First-principles data

[DFT-LDA] rhombohedral HgZnSSe in R3m, rhombohedral, (11-20)-oriented surface, d_slab = 4.1 Å: electron affinity = 3.7 eV
[DFT (PBEsol)] Ga3PAsSb in Cm, (010) surface, 8.1 Å film: surface energy = 0.6 J/m2